Computed values

OH-terminated α-cristobalite SiO₂(101) bearing 4.9 single Si–OH groups per square nanometer, surface O atom (bonded to H, and to C of the adsorbate; accepting an H bond from O, donating an H bond to O; 1.2 Å above the adsorbate-free surface's top heavy atom) beside reacted MeCHO (turned into C2H5O2 (with OH from the slab, on Si)), 0.61 nm⁻² coverage
functional: PBEsol ΔSCF on r²SCAN+rVV10 geometries
remark: its lab check passed, but had no case like this; other products may be lower
O 1s core ionization energy (relative to the vacuum level of the surface with no adsorbate, calibrated using one experimental peak): 538.57 eV
O 1s BE shift from the substrate signal: 0.62 eV